Within r²SCAN+rVV10, a zero-bias junction of FE Hf0.5Zr0.5O2(001) (Pca2_1) with Ti-terminated TiN(111) on both sides (8 cation planes thick, ordered alloy, rock-salt TiN strained to fit the film, abrupt single-domain model, polarization counted from cubic fluorite, with Ru in place of the metal of the electrode's first plane at its top interface, polarized toward the top interface, at the interface that the polarization points toward) (remark: not checked against measurements; the film reconstructed here) is found to have an areal density of contacts from the film's O to the electrode's Ru of 6.3 per nm², a shortest length of contacts from the film's O to the electrode's Ru of 2.13 Å, a mean length of contacts from the film's O to the electrode's Ru of 2.25 Å, an areal density of contacts from the film's Zr to the electrode's Ru of 13.9 per nm², a shortest length of contacts from the film's Zr to the electrode's Ru of 2.64 Å and a mean length of contacts from the film's Zr to the electrode's Ru of 3.22 Å. Within r²SCAN+rVV10, a polar Pca2_1 Hf0.5Zr0.5O2(001) slab between two RuAl(110) electrodes held at the same potential (8 cation planes thick, ordered alloy, CsCl-type RuAl strained to fit the film, abrupt single-domain model, polarization counted from cubic fluorite, with 1/2 O removed and 1/2 F added for each outermost cation at its top interface, polarized away from the top interface, at the interface that the polarization points away from) (remark: not checked against measurements) is found to have an areal density of contacts from the film's O to the electrode's Ru of 5.0 per nm², a shortest length of contacts from the film's O to the electrode's Ru of 2.05 Å, a mean length of contacts from the film's O to the electrode's Ru of 2.27 Å, an areal density of contacts from the film's F to the electrode's Ru of 1.3 per nm², a shortest length of contacts from the film's F to the electrode's Ru of 2.35 Å and a mean length of contacts from the film's F to the electrode's Ru of 2.35 Å. a zero-bias junction of FE Hf0.5Zr0.5O2(001) (Pca2_1) with O-terminated RuO2(100) on both sides (6 cation planes thick, ordered alloy, rutile RuO2 strained to fit the film, abrupt single-domain model, polarization counted from cubic fluorite, polarity named as it started, at the interface that the polarization points toward) was studied in r²SCAN+rVV10 (remark: not checked against measurements; the film distorted out of its phase; the film reconstructed here), where its areal density of contacts from the film's O to the electrode's Ru equals 7.6 per nm², its shortest length of contacts from the film's O to the electrode's Ru equals 1.82 Å, its mean length of contacts from the film's O to the electrode's Ru equals 1.98 Å, its areal density of contacts from the film's Hf to the electrode's O equals 5.0 per nm², its shortest length of contacts from the film's Hf to the electrode's O equals 2.04 Å and its mean length of contacts from the film's Hf to the electrode's O equals 2.15 Å. a ferroelectric Pca2_1 Hf0.5Zr0.5O2(111) film sandwiched between Ru(0001) electrodes under short-circuit conditions (6 cation planes thick, ordered alloy, hcp Ru strained to fit the film, abrupt single-domain model, polarization counted from cubic fluorite, with Sr in place of all the outermost cations and 1 O removed for each outermost cation at its top interface, polarized toward the top interface, at the interface that the polarization points toward) was studied in r²SCAN+rVV10 (remark: not checked against measurements; the film reconstructed here), where its areal density of contacts from the film's O to the electrode's Ru equals 2.2 per nm², its shortest length of contacts from the film's O to the electrode's Ru equals 2.02 Å, its mean length of contacts from the film's O to the electrode's Ru equals 2.02 Å, its areal density of contacts from the film's Sr to the electrode's Ru equals 30.9 per nm², its shortest length of contacts from the film's Sr to the electrode's Ru equals 3.04 Å and its mean length of contacts from the film's Sr to the electrode's Ru equals 3.63 Å. a shorted capacitor of polar (Pca21) HfO2 (111) between Ru(0001) electrodes (6 cation planes thick, hcp Ru strained to fit the film, abrupt single-domain model, polarization counted from cubic fluorite, with 1/2 O removed for each outermost cation at its top interface, polarized away from the top interface, at the interface that the polarization points away from) was studied in r²SCAN+rVV10 (remark: not checked against measurements), where its areal density of contacts from the film's O to the electrode's Ru equals 6.7 per nm², its shortest length of contacts from the film's O to the electrode's Ru equals 2.08 Å, its mean length of contacts from the film's O to the electrode's Ru equals 2.22 Å, its areal density of contacts from the film's Hf to the electrode's Ru equals 35.7 per nm², its shortest length of contacts from the film's Hf to the electrode's Ru equals 2.76 Å and its mean length of contacts from the film's Hf to the electrode's Ru equals 3.23 Å.